{"formula": "hexagonal TaNb5N6", "sg": "P-6", "xc": "PBEsol", "density of electronic states g(E) within roughly 0.4 eV on either side of the Fermi level [states/eV per atom]": 0.166, "isotropic shear modulus μ (Hill approximation) [GPa]": 180.7, "Young's modulus (Voigt–Reuss–Hill average) [GPa]": 454.0, "largest normal-mode wavenumber at the simulation cell's Brillouin-zone center [1/cm]": 686.1, "ΔH_mix relative to TaN (P-62m) and NbN (P-62m) [meV per atom]": -3.166, "Poisson's ratio νH in the Hill approximation": 0.256}
{"formula": "HfTe2", "sg": "P63mc", "case": "+2% biaxial strain in the (0001) plane", "xc": "rev-vdW-DF2", "density of electronic states g(E) within roughly 0.2 eV on either side of the Fermi level [states/eV per atom]": 0.275, "elastic strain energy [meV per atom]": 5.488, "mean biaxial stress (tension positive) [GPa]": 1.542}
{"formula": "Sr2Ag", "sg": "Pnnm", "xc": "LDA (VWN)", "density of electronic states g(E) within roughly 0.2 eV on either side of the Fermi level [states/eV per atom]": 0.670}
{"formula": "trigonal Hf2TiGeC4", "sg": "P3m1", "xc": "r2SCAN", "lowest optical-branch frequency at the BZ center (negative for an imaginary mode) [1/cm]": 59.72, "lattice thermal conductivity (κxx + κyy + κzz)/3 at room temperature [W/m-K]": 37.78, "basal-plane (⊥ c) lattice thermal conductivity at room temperature [W/m-K]": 50.77, "average κL at room temperature (isotopically pure) [W/m-K]": 40.91}
{"formula": "AlB2-type TaB2", "sg": "P6/mmm", "case": "-3% uniaxial strain along [11-20]", "xc": "HSE06", "theoretical bandgap energy [eV]": 0.00, "experiment": "unstrained TaB2 (P6/mmm): band gap 0 eV (metallic, no gap)"}
{"formula": "trigonal Mg2Al2S3Te2", "sg": "P-3m1", "case": "(0001) biaxial strain, ε = -2.4%", "xc": "r2SCAN+D3(BJ)", "V/N [Å^3/atom]": 23.0}
{"formula": "tetragonal Ti6Nb4CoPd", "sg": "I4/mmm", "xc": "MACE-MPA-0 (machine-learned potential)", "formation energy per atom [eV/atom]": -0.13}
{"formula": "cubic GaBi", "sg": "Fm-3m", "xc": "r2SCAN", "density of electronic states g(E) within roughly 0.2 eV on either side of the Fermi level [states/eV per atom]": 0.558, "mean Fermi speed [10⁵ m/s]": 12.45}
{"formula": "trigonal ordered In0.5Al0.5P0.25Sb0.75", "sg": "P3m1", "case": "in the unit cell of In2Al2PAs3", "xc": "HSE06", "density of electronic states g(E) within roughly 0.2 eV on either side of the Fermi level [states/eV per atom]": 0.050}
{"formula": "tetragonal ordered Sn0.5Ge0.5", "sg": "P4/nmm", "xc": "r2SCAN", "density of electronic states g(E) within roughly 0.2 eV on either side of the Fermi level [states/eV per atom]": 0.447, "mean Fermi speed [10⁵ m/s]": 11.65}
{"formula": "tetragonal Li5PS", "sg": "P4/mmm", "xc": "DSH", "theoretical bandgap energy [eV]": 2.59}
{"formula": "B4N2AsP", "sg": "Pm", "case": "at 1.5 GPa", "xc": "HSE06", "remark": "without LO-TO splitting", "maximum zone-center phonon frequency (no LO-TO splitting) [1/cm]": 1052}
{"formula": "cubic Ti3Rh", "sg": "Fm-3m", "xc": "rSCAN", "remark": "not the ground state", "net magnetic moment μ [μB per atom]": 0.71}
{"formula": "rock-salt HfC", "sg": "Fm-3m", "case": "+1% uniaxial strain along [110]", "xc": "r2SCAN", "lowest optical-branch frequency at the BZ center (negative for an imaginary mode) [1/cm]": 405.8, "total EPC strength λ": 0.198, "mean free path of electrons at room temperature [nm]": 22.82}
{"formula": "monoclinic CaMg5Se6", "sg": "C2/m", "case": "(100) biaxial strain, ε = -1%", "xc": "PBEsol", "remark": "without LO-TO splitting", "maximum zone-center phonon frequency (no LO-TO splitting) [1/cm]": 318}
{"formula": "orthorhombic AgAlO2", "sg": "Pna2_1", "case": "(001) biaxial strain, ε = -1.2%", "xc": "PBEsol+D3(BJ)", "theoretical bandgap energy [eV]": 0.76, "experiment": "unstrained AgAlO2 (orthorhombic β, Pna21): band gap 2.95 eV"}
{"formula": "tetragonal SrRu2GeAs", "sg": "I4mm", "case": "(001) in-plane biaxial strain of +3%, no out-of-plane cell relaxation", "xc": "r2SCAN", "mean nearest-neighbour distance [Å]": 2.648, "distance from arsenic to the closest atom in its first coordination shell [Å]": 2.450, "maximum distance from As to its first-shell neighbors [Å]": 2.450}
{"formula": "hexagonal RbBeP", "sg": "P-6m2", "xc": "PBEsol", "elastic tensor component C13 [GPa]": 8.16, "elastic tensor component C33 [GPa]": 85.75, "elastic tensor component C44 [GPa]": 20.56, "Poisson's ratio νH in the Hill approximation": 0.205, "isotropic aggregate VP [km/s]": 5.368, "transverse wave speed cT in a polycrystalline solid [km/s]": 3.270}
{"formula": "tetragonal HfNi2P2", "sg": "I4/mmm", "xc": "HSEsol", "remark": "without LO-TO splitting", "maximum zone-center phonon frequency (no LO-TO splitting) [1/cm]": 522}
{"formula": "tetragonal Li2HgS2", "sg": "I4/mmm", "xc": "r2SCAN", "theoretical smallest direct gap [eV]": 1.223}
{"formula": "Pd4S", "sg": "P-421c", "case": "+2.4% uniaxial strain along [100]", "xc": "PBEsol", "remark": "without LO-TO splitting", "maximum zone-center phonon frequency (no LO-TO splitting) [1/cm]": 320}
{"formula": "cubic La2NiZn", "sg": "Fm-3m", "case": "in the unit cell of Y2NiZn", "xc": "PBEsol", "density of electronic states g(E) within roughly 0.2 eV on either side of the Fermi level [states/eV per atom]": 0.924, "mean Fermi speed [10⁵ m/s]": 3.898, "highest spin magnetic moment among all atomic sites [μB]": 0.000, "direction-averaged Drude plasma frequency [eV]": 5.692, "direction-averaged ρλ [10⁻¹⁶ Ω m²]": 8.098}
{"formula": "rhombohedral In3GaNSb3", "sg": "R3m", "xc": "r2SCAN+D4", "formation energy per atom [eV/atom]": 0.07}
{"formula": "monoclinic NiP2", "xc": "r2SCAN", "formation energy per atom [eV/atom]": -0.42, "experiment": "formation enthalpy -40 kcal/mol (298 K)"}